Si(001) with an overlayer of SiO2, O atom (bonded to 1 Si at 1.60 Å and 1 Al at 1.67 Å with an angle of 140°; bonded to the added Al; 3.7 Å into the amorphous SiO2 from the interface) at a Si dangling bond (backed by three O) with Al in place of the Si (charge 0; 3.2 Å into the amorphous SiO2 from the interface) in a stack by HSE06 ΔSCF (remark: atoms' shifts narrowly missed their lab check; one small model of the interface) -> O 1s BE shift (reference: mean peak position inside the amorphous SiO2, defect absent) -0.51 eV
Si(001) with an overlayer of HfSiO4, O atom (bonded to 1 Si at 1.75 Å and 2 Hf at 2.09 to 2.17 Å; 1.9 Å from the defect's centre; 1.2 Å into the amorphous HfSiO4 from the interface) at an O vacancy (charge +2; 2.8 Å into the amorphous HfSiO4 from the interface) in a stack by PBEsol ΔSCF on HSE06 geometries (remark: atoms' shifts narrowly missed their lab check; one small model of the interface; a final state kept from drawing electrons into an empty level) -> O 1s BE shift (reference: mean peak position inside the amorphous HfSiO4, defect absent) 1.15 eV, initial-state contribution to the O 1s core-level shift relative to the mean line position inside defect-free amorphous HfSiO4 1.93 eV, final-state contribution to the O 1s core-level shift relative to the mean line inside defect-free amorphous HfSiO4 -0.78 eV
amorphous Al2O3 on amorphous InGa3Zn2O8, O atom (bonded to 1 Al at 1.81 Å, 1 Ga at 1.82 Å and 1 In at 2.24 Å; 1.9 Å from the defect's centre; 0.6 Å into the amorphous InGa3Zn2O8 from the interface) at an O vacancy (charge +2; 0.2 Å into the amorphous InGa3Zn2O8 from the interface) in a stack by r2SCAN ΔSCF on HSE06 geometries (remark: atoms' shifts narrowly missed their lab check; one small model of the interface; includes a wider rearrangement of the stack) -> O 1s BE shift (reference: mean peak position inside the amorphous InGa3Zn2O8, defect absent) 0.60 eV
clean (001) face of HfO2 in the monoclinic phase, O atom (bonded to H and O; donating an H bond to O) of intact adsorbed H2O2, coverage 0.95 × 10¹⁴ cm⁻² by r2SCAN ΔSCF on r2SCAN+rVV10 geometries (remark: not checked against measurements; the surface is metastable, as it has a lower form; at best metastable, as a reacted form is lower; a bond of the surface opens; less sure, as electrons probably drifted into a level that the hole pulls down) -> O 1s core-electron binding energy shift (ΔCEBE) from the O with bonded neighbours H and O in H2O2 vapour -1.68 eV, final-state contribution to the O 1s core-level shift vs. gas-phase H2O2 O bonded to H and O -2.56 eV
amorphous Ga-Zn oxide (Ga:Zn = 1:2), O atom (of a hydroxyl; neighbours Ga at 1.84 Å (which has 4 O), Ga at 1.88 Å (4 O); H at 0.996 Å; 1.0 Å from the defect) at interstitial H (charge -1; as a hydroxyl; nearest metals Ga at 2.4 Å, Ga at 2.5 Å, Zn at 2.8 Å, Ga at 2.8 Å and Zn at 3.3 Å) by LAK ΔSCF on r2SCAN geometries (remark: a learned potential made the glass; it may ionize in a larger cell; metals trap two of the electrons, and in HSE06 such forms are almost never as stable as charge +1; includes a lasting rearrangement of the glass; without the cell's charged background, about 0.2 eV higher per unit of positive charge) -> core-electron binding energy shift ΔCEBE of O 1s from the O mean in the defect-free film 2.01 eV
a-HfO2/a-InGa3Zn2O8 stack, O atom (bonded to 1 H at 0.97 Å, 1 Zn at 2.00 Å, 1 In at 2.13 Å and 1 Hf at 2.37 Å; bonded to the added H; 0.1 Å into the amorphous InGa3Zn2O8 from the interface) at a Ga vacancy with added 3 H (charge +3; spin moment 1 μB; 2.4 Å into the amorphous InGa3Zn2O8 from the interface) in a stack by r2SCAN ΔSCF on HSE06 geometries (remark: atoms' shifts narrowly missed their lab check; one small model of the interface; the mean of any spin-split line; includes a wider rearrangement of the stack; an unsure alignment; atoms move off their sites) -> O 1s BE shift (reference: mean peak position inside the amorphous InGa3Zn2O8, defect absent) 1.99 eV
monoclinic HfO2(010) between TiN(001) electrodes, added O atom (bonded to 6 Ti at 2.18 to 2.21 Å; 4.2 Å into the electrode from the electrode's outer plane) at O on N's site (4.2 Å into the electrode from the electrode's outer plane) in a stack by r2SCAN ΔSCF (remark: atoms' shifts narrowly missed their lab check; one small model of the interface; the stack has a lower, rebuilt form; the shift's zero is unsure by a few tenths of an eV; includes this model's interface dipole) -> O 1s binding energy shift referenced to the average in defect-free monoclinic HfO2(010) at 3–5.5 Å from the metal 0.00 eV
amorphous In-Zn-O with In:Zn = 2:1, O atom (neighbours Zn at 2.08 Å (which has 5 O), In at 2.11 Å (6 O), In at 2.11 Å (5 O), In at 2.50 Å (6 O)), non-defective cell, melt-quench realization 5 by LAK ΔSCF on r2SCAN geometries (remark: not checked against measurements; a learned potential made the glass) -> core-electron binding energy shift ΔCEBE of O 1s from the O mean in the defect-free film -0.01 eV
amorphous Ga-Zn-O with Ga:Zn = 1:1, O atom (neighbours Zn at 1.94 Å (which has 4 O), Ga at 1.98 Å (6 O), Zn at 2.07 Å (5 O), Ga at 2.11 Å (5 O); 2.52 Å from the defect) at interstitial H (charge -1; as H on metal; nearest metals Ga at 1.6 Å, Zn at 2.1 Å, Ga at 2.9 Å, Zn at 3.0 Å and Zn at 3.3 Å) by LAK ΔSCF on r2SCAN geometries (remark: not checked against measurements; a learned potential made the glass; usually not the lowest form at this charge; without the cell's charged background, about 0.2 eV higher per unit of positive charge) -> core-electron binding energy shift ΔCEBE of O 1s from the O mean in the defect-free film -0.85 eV
a-ZrO2/a-Al2O3 stack, O atom (bonded to 3 Zr at 2.05 to 2.11 Å; 3.4 Å from the defect's centre; 4.9 Å into the amorphous ZrO2 from the interface) at interstitial H (charge +1; 4.1 Å into the amorphous ZrO2 from the interface) in a stack by PBEsol ΔSCF on HSE06 geometries (remark: atoms' shifts narrowly missed their lab check; one small model of the interface) -> O 1s BE shift (reference: mean peak position inside the amorphous ZrO2, defect absent) 0.23 eV, initial-state contribution to the O 1s core-level shift relative to the mean line position inside defect-free amorphous ZrO2 0.16 eV, final-state contribution to the O 1s core-level shift relative to the mean line inside defect-free amorphous ZrO2 0.07 eV
p(2×2) asymmetric-dimer reconstruction of clean Ge(100), O atom (in CH3O; bonded to C, and to Ge of the surface) of the adsorbed product of the step MeOH → OMe* + H* (MeOH dissociates at a bond to H), coverage 0.78 × 10¹⁴ cm⁻² by HSE06 ΔSCF on r2SCAN+rVV10 geometries (remark: not checked against measurements; the product may have lower forms) -> chemical shift ΔEb of the O 1s binding energy relative to O bound to H and C in gaseous methyl alcohol -3.37 eV
amorphous In-Ga-O with In:Ga = 3:1, O atom (neighbours Ga at 1.86 Å (which has 5 O), In at 2.15 Å (6 O), In at 2.15 Å (6 O), In at 2.27 Å (6 O)), non-defective cell, melt-quench realization 6 by HSE06 ΔSCF on r2SCAN geometries (remark: not checked against measurements; a learned potential made the glass) -> core-electron binding energy shift ΔCEBE of O 1s from the O mean in the defect-free film 0.18 eV